At the r2SCAN level, tetragonal WRu<sub>2</sub>Ni [P4/mmm] shows an a of 3.818 Å and a lattice constant c of 3.648 Å.
According to r2SCAN, cubic CoAsTe [P2<sub>1</sub>3] has an a of 5.989 Å.
At the r2SCAN level, trigonal Sr<sub>3</sub>MgV<sub>2</sub>O<sub>9</sub> [P-3m1] shows an a of 5.466 Å and a lattice constant c of 6.717 Å.
According to r2SCAN, Se incorporated on the Sb sublattice (Se<sub>Sb</sub>) in monoclinic B<sub>5</sub>P<sub>2</sub>AsSb<sub>2</sub> [C2] (1 in 8) has an a of 10.84 Å, a b-axis lattice constant of 4.845 Å, a lattice constant c of 7.654 Å, an average distance from the dopant site to its 4 nearest neighbors of 2.182 Å and a relative variation of the volume per atom of -1.028 %.
At the r2SCAN level, Ge substituting for Al in Hf3Ti3Al2 [Pmmm] (1 in 8) shows an a of 4.197 Å, a b-axis lattice constant of 4.205 Å, a lattice constant c of 8.282 Å, an average distance from the dopant site to its 12 nearest neighbors of 2.946 Å and a relative variation of the volume per atom of -0.364 %.
At the PBEsol level, In substituting for Fe in B2 CoFe [Pm-3m] (1 in 16) shows an a of 2.820 Å, an average distance from the dopant site to its 8 nearest neighbors of 2.536 Å and a relative variation of the volume per atom of 2.029 %.
At the r2SCAN level, trigonal Li<sub>2</sub>TiN<sub>2</sub> [P-3m1] shows an a of 3.065 Å and a lattice constant c of 5.373 Å.
According to r2SCAN, monoclinic GaAlPSb [Pm] has an a of 7.117 Å, a b-axis lattice constant of 4.107 Å and a lattice constant c of 10.06 Å.
According to r2SCAN, Si substituting for Bi in Mg2InBi [P4/mmm] (1 in 8) has an a of 4.821 Å, a lattice constant c of 4.197 Å, an average distance from the dopant site to its 12 nearest neighbors of 3.135 Å and a relative variation of the volume per atom of -2.115 %.
According to r2SCAN, monoclinic Ca<sub>2</sub>AlBiO<sub>6</sub> [P2<sub>1</sub>/c] has an a of 5.437 Å, a b-axis lattice constant of 5.564 Å and a lattice constant c of 9.444 Å.
According to rVV10, Hf incorporated on the Nb sublattice (Hf<sub>Nb</sub>) (site 2 of 2) in trigonal MnNb<sub>2</sub>S<sub>4</sub>Se<sub>2</sub> [P3m1] (1 in 8) (remark: not the ground state) has an a of 3.412 Å, a lattice constant c of 18.76 Å, an average distance from the dopant site to its 6 nearest neighbors of 2.559 Å and a relative variation of the volume per atom of 1.112 %.
According to r2SCAN, triclinic In<sub>6</sub>P<sub>2</sub>As<sub>3</sub>Sb [P1] has an a of 4.316 Å, a b-axis lattice constant of 7.510 Å and a lattice constant c of 11.46 Å.
According to r2SCAN, Ag substituting for Nb in C15 NbCr2 [Fd-3m] (1 in 8) has an a of 6.898 Å, an average distance from the dopant site to its 16 nearest neighbors of 2.875 Å and a relative variation of the volume per atom of -0.663 %.
According to r2SCAN+rVV10, triclinic WSTe [P1] has an a of 3.345 Å, a b-axis lattice constant of 5.770 Å and a lattice constant c of 14.05 Å.
According to r2SCAN, tetragonal ZrNi<sub>6</sub>Al [P4/mmm] has an a of 3.664 Å and a lattice constant c of 7.069 Å.
According to r2SCAN, Bi incorporated on the Mo sublattice (Bi<sub>Mo</sub>) (site 3 of 3) in trigonal HfMoN<sub>2</sub> [P312] (1 in 9) has an a of 5.195 Å, a lattice constant c of 5.803 Å, an average distance from the dopant site to its 6 nearest neighbors of 2.462 Å and a relative variation of the volume per atom of 3.640 %.
According to r2SCAN, trigonal GaAl<sub>2</sub>N<sub>2</sub>P [P3m1] has an a of 3.353 Å and a lattice constant c of 8.430 Å.
At the r2SCAN level, Ge incorporated on the Ga sublattice (Ge<sub>Ga</sub>) (8-fold site) in orthorhombic La<sub>2</sub>Pt<sub>4</sub>PdGa<sub>3</sub> [C222] (1 in 9) (remark: doubtful: the cells may differ in a second way, such as a distortion that only some of them made, so their differences needn't come from the stated change) shows an a of 5.740 Å, a b-axis lattice constant of 6.384 Å, a lattice constant c of 10.65 Å, an average distance from the dopant site to its 8 nearest neighbors of 2.842 Å and a relative variation of the volume per atom of 0.477 %.
According to r2SCAN, Sn2Se3 [Pnma] has an a of 9.569 Å, a b-axis lattice constant of 3.943 Å, a lattice constant c of 14.93 Å, a density of 5.591 g/cm³, a mean distance to the closest neighbouring atom of 2.705 Å and a minimum atomic pair distance r<sub>min</sub> of 2.663 Å.
At the PBEsol level, Rh substituting for In in orthorhombic InS [Pnnm] (12.5% Rh) shows an a of 3.832 Å, a b-axis lattice constant of 11.31 Å, a lattice constant c of 3.841 Å, an average distance from the dopant site to its 4 nearest neighbors of 2.428 Å and a relative variation of the volume per atom of -9.850 %.
According to r2SCAN, Ge substituting for Si in MgCu2SiSe3Te [Cm] (1 in 4) has an a of 8.232 Å, a b-axis lattice constant of 8.194 Å, a lattice constant c of 6.872 Å, an average distance from the dopant site to its 4 nearest neighbors of 2.454 Å and a relative variation of the volume per atom of 0.730 %.
At the HSE06 level, PtTl2Cl6 [Fm-3m] shows an a of 10.02 Å, a density of 5.397 g/cm³, a mean distance to the closest neighbouring atom of 2.591 Å and a minimum atomic pair distance r<sub>min</sub> of 2.318 Å. When it is measured, a = 9.78 Å (K2PtCl6 type (J1_1)) and the density is 5.76 g/cm³ (290 K).
At the PBEsol level, Ga incorporated on the Co sublattice (Ga<sub>Co</sub>) (next to 4 Co, 4 Pd and 4 Pt) in tetragonal Co<sub>4</sub>Pt<sub>3</sub>Pd [P4/mmm] (6.25% Ga) shows an a of 2.666 Å, a lattice constant c of 14.61 Å, an average distance from the dopant site to its 12 nearest neighbors of 2.649 Å and a relative variation of the volume per atom of 0.715 %.
At the r2SCAN level, monoclinic Cs<sub>2</sub>PdSb<sub>2</sub> [C2/c] shows an a of 7.675 Å, a b-axis lattice constant of 15.25 Å and a lattice constant c of 6.845 Å.